Calculated properties

DFT-LDA predicts that rhombohedral ScAlO$_{3}$ (R3c, no. 161) (remark: doubtful) has an effective mass of electrons of 2.76 mₑ.
r²SCAN+D3(BJ) predicts that BiTeI (P63mc) has an effective mass of electrons of 0.36 mₑ.
DFT (r2SCAN) gives hexagonal ZnF$_{2}$ (P6$_{2}$22, no. 180) an effective mass of electrons of 0.61 mₑ.
r²SCAN+D3(BJ) gives a freestanding sheet of monoclinic HfSSe (C2/m, no. 12) (1 ML) an effective mass of electrons of 0.36 mₑ.
DFT (PBEsol) predicts that Al10InGaN12 (C2/m) (remark: doubtful) has an effective mass of electrons of 0.40 mₑ.
DFT (PBE) gives rhombohedral ScInAl$_{2}$O$_{6}$ (R3, no. 146) an effective mass of electrons of 0.40 mₑ.
DFT (PBEsol) predicts that Cd4SSeTe2 (Pmm2, No. 25) has an effective mass of electrons of 0.05 mₑ.
PBE+D3(BJ) gives a freestanding sheet of rhombohedral InGaS$_{2}$ (R3m, no. 160) (3-layer stack) an effective mass of electrons of 0.21 mₑ.
PBE+D3(BJ) gives monoclinic TeSe$_{11}$ (C2, no. 5) an effective mass of electrons of 0.09 mₑ.
PBE+D3(BJ) gives Ge2CO2 (I-4m2) (remark: doubtful: differences from other cells or methods may come from unequal k-meshes, smearings or other settings) an effective mass of electrons of 0.27 mₑ.
PBE+D3(BJ) gives a freestanding sheet of monoclinic WMo$_{2}$S$_{6}$ (Cm, no. 8) (1 ML) an effective mass of electrons of 0.43 mₑ.
WC predicts that triclinic SnGeSi$_{2}$O$_{8}$ (P$\bar{1}$, no. 2) has an effective mass of electrons of 0.32 mₑ.
mBJ predicts that Ag4SeSO8 (F222) has an effective mass of electrons of 0.56 mₑ.
DFT (PBEsol) predicts that cubic Mg$_{4}$SnSiO$_{8}$ (F$\bar{4}$3m, no. 216) has an effective mass of electrons of 0.33 mₑ.
DFT-LDA predicts that 3R-WS$_{2}$ (R3m, no. 160) (remark: doubtful) has an effective mass of electrons of 0.53 mₑ.
DFT (PBEsol) predicts that tetragonal SrAg$_{2}$O$_{2}$ (I4$_{1}$/amd, no. 141) has an effective mass of electrons of 0.99 mₑ.
PW91 gives cubic Cs$_{2}$CdHgCl$_{6}$ (Fm$\bar{3}$m, no. 225) an effective mass of electrons of 0.18 mₑ.
DFT (r2SCAN) predicts that alpha-CsCl (Pm$\bar{3}$m, no. 221) has an effective mass of electrons of 0.57 mₑ.
DFT (PBEsol) gives ScInO3 (Pna21) an effective mass of electrons of 0.37 mₑ.
DFT (r2SCAN) gives tetragonal TaAsO$_{5}$ (P4/nmm, no. 129) an effective mass of electrons of 0.84 mₑ.
r²SCAN+rVV10 predicts that tetragonal GeO (P4/nmm, no. 129) has an effective mass of electrons of 0.31 mₑ.
r²SCAN+D4 gives a freestanding sheet of monoclinic Sb$_{4}$Se$_{3}$Te$_{3}$ (Pm, no. 6) (2-layer stack) an effective mass of electrons of 0.15 mₑ.
WC predicts that MgCd2Zn3O6 (P31m) has an effective mass of electrons of 0.12 mₑ.
DFT (PBEsol) predicts that orthorhombic Cd$_{3}$F$_{2}$Br$_{2}$Cl$_{2}$ (Fmmm, no. 69) has an effective mass of electrons of 0.30 mₑ.